Simulation summary

r2SCAN run on B6LuMnZr (No. 51) finished: modulus of rigidity (G) = 220 GPa, modulus of elasticity in tension = 500 GPa
r2SCAN run on AlAu2SnThY (No. 115) finished: modulus of rigidity (G) = 35 GPa, modulus of elasticity in tension = 93 GPa
r2SCAN run on AlMoO4 (Cmmm) finished: modulus of rigidity (G) = 136 GPa, modulus of elasticity in tension = 344 GPa
r2SCAN run on Co3Mn6Sn7 (No. 166) finished: modulus of rigidity (G) = 55 GPa, modulus of elasticity in tension = 129 GPa
r2SCAN run on BCoNb (No. 51) finished: modulus of rigidity (G) = 165 GPa, modulus of elasticity in tension = 407 GPa
r2SCAN run on HfO12Sr4V3 (No. 229) finished: modulus of rigidity (G) = 114 GPa, modulus of elasticity in tension = 285 GPa
r2SCAN+U run on BMnO4Sr (No. 62) finished: modulus of rigidity (G) = 52 GPa, modulus of elasticity in tension = 134 GPa
r2SCAN+U run on Ca4Ni3CoSi8O24 (P2) finished: modulus of rigidity (G) = 68 GPa, modulus of elasticity in tension = 172 GPa
r2SCAN run on Mn2Hf(CN2)N2 (P2/c) finished: modulus of rigidity (G) = 52 GPa, modulus of elasticity in tension = 140 GPa
r2SCAN+rVV10 run on KS10Sn4Y (No. 12) finished: modulus of rigidity (G) = 17 GPa, modulus of elasticity in tension = 44 GPa
r2SCAN run on AlN9V8 (No. 166) finished: modulus of rigidity (G) = 277.4 GPa, modulus of elasticity in tension = 657 GPa
r2SCAN+U run on Cu11V6O26 (P-1) finished: modulus of rigidity (G) = 43 GPa, modulus of elasticity in tension = 110 GPa